DFT results

compound  space group  system  functional  remark  result
gallium phosphide (GaP)  -  As_Ga, electrically neutral, 1x10^20 defects/cc  r²SCAN + T-matrix and Boltzmann transport  this method missed its lab check  average phonon-defect scattering rate at 0.5 THz due to force-constant changes only 0.24 ns⁻¹; average phonon-defect scattering rate at 1 THz due to force-constant changes only 5.6 ns⁻¹; average phonon-defect scattering rate at 1.5 THz due to force-constant changes only 69 ns⁻¹; average phonon-defect scattering rate at 2 THz due to force-constant changes only 280 ns⁻¹; average phonon-defect scattering rate at 3 THz due to force-constant changes only 71 ns⁻¹
loss of O2CH from Ca(O2CH)2 to give Ca(O2CH) in the gas phase  -  -  PBE0-D3(BJ)//ωB97X-D3(BJ)  not checked against measurements  BDE(0 K) 5.57 eV
clean a-InGaZnO4  -  etch step CH3F(g) → CH3 (on 1 O) + F (on 1 In and 1 Zn) (CH3F breaking its C-F bond), 1.16 nm² surface cell  r²SCAN+rVV10  not checked against measurements; one patch of a glass that a learned potential made  ΔE‡ relative to the adsorbed state 1.68 eV; ΔE_TS (relative to the separated reactants) 0.84 eV; transition-state energy relative to the final state, E_TS − E_FS 1.39 eV
OH-terminated α-Al2O3(0001) with 15.3 bridging OH nm⁻²  -  band of the O-H stretch of weakly hydrogen-bonded OH bonded to two Al (the higher in wavenumber of 2 such; 2 modes per cell) at the reacting site after the step O-H* + MoOCl4 → O-MoOCl3* + HCl, cell area 1.4 nm²  rev-vdW-DF2  such values missed their lab check in r2SCAN+rVV10; the product may have lower forms  intensity-weighted centroid of the harmonic frequencies 3562 1/cm
coherently strained Ir on Au(110)  -  -  r²SCAN+rVV10  this method missed its lab check on wetting; includes a change of the substrate itself; a form with a torn or sheared substrate is lower  energy cost per film atom of growing monolayer 1 from strain-free bulk metal (negative when wetting is favoured) 2.09 eV; Δγ = (E_ML/sub − E_sub − N E_bulk)/A 2.81 J/m^2; energy released per atom on forming the first monolayer from free gas-phase atoms (positive if exothermic) 5.49 eV; E_buried − E_overlayer per film atom, for the first monolayer under the top substrate layer -0.51 eV
substitutional defect Te_S in an unsupported 1T-ZrS2 sheet one monolayer thick  -  -  dielectric-dependent range-separated hybrid r²SCAN  one charge is never the lowest in HSE06 (negative U); such values missed their lab check  (2+/+) thermodynamic transition level above the valence band edge 0.73 eV; (2+/+) thermodynamic transition level below the conduction band edge 2.12 eV; ε(+2/+1) − E_vac -6.77 eV; (+/0) thermodynamic transition level above the valence band edge 0.63 eV; (+/0) thermodynamic transition level below the conduction band edge 2.23 eV; ε(+1/0) − E_vac -6.88 eV
Ga-substituted wurtzite Al0.75Sc0.25N (8.33% cation-site substitution)  -  stress-free, one Al32Sc12Ga4N48 SQS, homogeneous ferroelectric reversal along the path through the layered-hexagonal nonpolar reference  DFT-LDA  -  P_sp (half the switching charge along c) 118.4 μC cm⁻²
cubic Al2Ru3La5  I213, #199  relaxed using the r2SCAN functional  LAK + Boltzmann transport with a constant mean free path  the same calculation in r2SCAN missed its lab check  ordinary R_H at 295 K (low-field limit, negative if electron-like) -1.91 ×10⁻¹⁰ m³/C